rev-vdW-DF2 gives Mo(PF3)2 surface species on a Mo5Si3(110) slab with silicon termination a net Bader charge on the adsorbate of -0.15 e, a work function change on adsorption (one adsorbate per 1.01 nm²) of 0.51 eV and a highest harmonic wavenumber of the adsorbate of 836 cm-1.
rev-vdW-DF2 gives MoF5* on Si-terminated Mo3Si(110) precovered by CH3* at 5.9 nm⁻² (periodic surface cell of 1.35 square nanometres) (remark: the layer rearranges into a higher form than its reference, and a lower one may exist) a net Bader charge on the adsorbate of -1.90 e, a work function change on adsorption of 0.64 eV and a highest harmonic wavenumber of the adsorbate of 586 cm-1.